First-principles data

According to r2SCAN+rVV10, a Si atom (in F2Si; bonded to 2 F, and to O and Si of the surface) of reacted SiF2 (turned into F2HOSi (with OH from the slab, on Si)) on Si(100)-(2×1) with one OH and one H coadsorbed on each dimer in a non-alternating arrangement along the row (areal coverage of 0.85 per square nanometer) (remark: the surface is metastable, as it has a lower form; other products may be lower) has a shortest bond length Si-F of 1.59 Å, a longest bond length Si-F of 1.60 Å, a bond length Si-O (to the surface) of 1.61 Å, a bond length Si-Si (to the surface) of 2.31 Å and a height above the adsorbate-free surface's top heavy atom of 0.6 Å.